First-principles data

A two-dimensional crystal of monoclinic Sn<sub>4</sub>HfS<sub>9</sub>Se in Cm (2 layers thick) was studied in HSEsol, where its calculated E<sub>g</sub> (direct) equals 1.745 eV and its hole effective mass (harmonic mean over directions) equals 0.307 m₀. Within HSEsol, a slab model of the (010) surface of PbInBa<sub>2</sub>P (with a thickness of about 10 Å, orientation given in the ordered crystal's own axes) is found to have a calculated E<sub>g</sub> (direct) of 0.449 eV. the monoclinic Cs<sub>3</sub>BP<sub>2</sub> (110) surface in C2/c (film 6.6 angstroms in thickness) was studied in DFT-PBEsol, where its calculated E<sub>g</sub> (direct) equals 1.249 eV. A two-dimensional crystal of monoclinic Zr<sub>2</sub>Hf<sub>3</sub>S<sub>4</sub>Se<sub>6</sub> in Cm (1 layer thick) was studied in sX-LDA, where its calculated E<sub>g</sub> (direct) equals 1.083 eV. LaInPo2 in Amm2 was studied in vdW-DF, where its calculated E<sub>g</sub> (direct) equals 0.257 eV. The (11-20) surface of BaTa2O6 in P-31m (10.7 Å film) was studied in DFT-r2SCAN, where its calculated E<sub>g</sub> (direct) equals 4.535 eV. Experimentally, bulk BaTa2O6 (tetragonal, P4/mbm) has a band gap of 3.8 eV. Within DFT-HSE06, the tetragonal Cd<sub>5</sub>SSe<sub>4</sub> (100) surface in I-4 (film 9.5 angstroms in thickness) is found to have a calculated E<sub>g</sub> (direct) of 1.672 eV. Within r²SCAN+D3(BJ)+SOC, Sr6SiSn2 in P-62m (remark: doubtful: the gap is so narrow that the bands may be crossed or inverted) is found to have a calculated E<sub>g</sub> (direct) of 0.025 eV.